Computed values

When the (001) surface of NbW (P4/nmm) (6.5 Å film) is calculated with DFT (PBEsol), the surface energy is 3.27 J/m2.